Calculated properties

Formula; Space group; System; Method; Remark; Result
the reaction CH2CC* → CHCC* + H* on Cu(111); -; -; harmonic transition-state theory on rev-vdW-DF2; this method missed its lab check on barriers; "log10 of the forward rate constant in s⁻¹ at 200 °C -0.6; log10 of the forward rate constant in s⁻¹ at 300 °C 1.7; log10 of the forward rate constant in s⁻¹ at 400 °C 3.4; log10 of the reverse rate coefficient in s⁻¹ per surface site at 300 °C, for unit coverages of the reacting species 7.4"
monoclinic ZrO2; P21/c; interstitial O next to interstitial O, in its lowest form at each charge; HSE; "the supercell may bias an open shell's anisotropy; not checked against measurements"; "lowest eigenvalue of the elastic dipole tensor in charge state +1, with the Fermi level at the VBM (positive for lattice expansion) 6.0 eV; elastic dipole P_mid (intermediate eigenvalue, positive for outward expansion of the crystal), charge +1, E_F = VBM 13.6 eV; maximum eigenvalue of the elastic dipole tensor P_ij for q = +1 and E_F = E_VBM (positive = expansive) 15.6 eV"
a 4-atom Co cluster on bare MgO(100); -; lowest form found, unreacted with the surface; rev-vdW-DF2; the same calculation in r2SCAN+rVV10 missed its lab check; "energy per atom to break the cluster up completely into isolated adatoms on the surface 1.57 eV; energy to remove one atom from the cluster as an isolated adatom 2.31 eV; E/atom above the bulk metal 2.28 eV; E_b = (E_slab + n E_atom − E_cluster/slab)/n 2.89 eV; fragmentation energy into adsorbed clusters of 2 and 2 atoms 2.54 eV"
unsaturated bond on a Si atom bonded to three other Si atoms, close to the interface of Al2O3 on Si(001); -; 0.5 Å into the Si from interface 2, the lower (001) face of Si against Al2O3, total charge 0, reaction: Si• + HF → Si-F + H; r²SCAN; "one path at one site in one model; the released atom ends up bonded, not free; an end point may not be fully relaxed; not checked against measurements"; "initial-state energy, E_IS, with the lone neutral dangling bond and HF in the gas phase as the energy zero -0.42 eV; energy of the separated products relative to the separated reactants 0.10 eV"